Calculated properties

With r²SCAN+U, we obtain for BaMo6O10 (space group Pnma) an electron DOS effective mass of 2.6 m_0, a conduction band effective density of states Nc at 300 K of 1e+20 cm^-3, a splitting between the lowest CB and the next like-spin CB of 0.00 eV, an absolute energy difference between the majority- and minority-spin conduction band edges of 0.12 eV, an effective mass of a hole (m*h) of 6.1 m_0 and a density of states effective mass of holes of 7.7 m_0.